First-principles data

| Formula | Space group | System | Theory | Remark | Energy relative to the ferromagnetic start [meV per V atom] |
|---|---|---|---|---|---|
| HgVS2 | Pmc21 | spins alternating (100) planes | r²SCAN+D3(BJ) | doubtful: it includes the strain energy of another functional's geometry | -2.13 |
| trigonal V2Pt2Se5Te3 | P3m1, #156 | no spin | DFT-LDA | doubtful: it includes the strain energy of another functional's geometry | 75.57 |
| trigonal ZrV2SnSe8 | P-3m1, #164 | no spin | DFT-LDA | doubtful: it includes the strain energy of another functional's geometry | 98.49 |
| cubic CdVF6 | Fm-3m, #225 | spins alternating (111) planes | B1WC | doubtful: it includes the strain energy of another functional's geometry | 29.07 |
| cubic SrBaHfVO6 | F-43m, #216 | no spin | DFT-LDA | doubtful: it includes the strain energy of another functional's geometry | -12.49 |
| orthorhombic Ca2VO4 | Pbam, #55 | no spin | DFT (PBEsol) | - | 279.7 |
| monoclinic HfVPt2Se8 | P2/m, #10 | no spin | DFT-LDA | doubtful: it includes the strain energy of another functional's geometry | 79.67 |
| rhombohedral ZnV2O4 | R3m, #160 | no spin | vdW-DF2 | doubtful: it includes the strain energy of another functional's geometry | 305.0 |